1. Ni-Al compound Ni₅Al₃ (space group No. 65), relaxed using the r2SCAN functional, c the shortest axis and b the longest: DFT (r2SCAN) ballistic conductance per unit area across the (111) plane 0.619 ×10¹⁵ S/m²
2. Pt2Al3 (space group P-3m1): LAK (remark: not checked against measurements) ballistic conductance per unit area across the (0001) plane 0.315 ×10¹⁵ S/m², ballistic conductance per unit area across the (101̄0) plane 0.482 ×10¹⁵ S/m², ballistic conductance per unit area across the (112̄0) plane 0.485 ×10¹⁵ S/m², ballistic conductance per unit area across the (101̄1) plane 0.437 ×10¹⁵ S/m², direction-averaged specific Sharvin conductance 0.434 ×10¹⁵ S/m²
3. antifluorite Rh₂P: hybrid DFT (HSE06) (remark: not checked against measurements) ballistic conductance per unit area across the (001) plane 0.792 ×10¹⁵ S/m², ballistic conductance per unit area across the (110) plane 0.764 ×10¹⁵ S/m², ballistic conductance per unit area across the (111) plane 0.776 ×10¹⁵ S/m², direction-averaged specific Sharvin conductance 0.775 ×10¹⁵ S/m²
4. Zr-Be compound Zr₂Be₁₇ (space group No. 166), r2SCAN-relaxed structure: hybrid DFT (HSE06) ballistic conductance per unit area across the (0001) plane 0.413 ×10¹⁵ S/m², ballistic conductance per unit area across the (101̄0) plane 0.405 ×10¹⁵ S/m², ballistic conductance per unit area across the (112̄0) plane 0.394 ×10¹⁵ S/m², ballistic conductance per unit area across the (101̄1) plane 0.407 ×10¹⁵ S/m²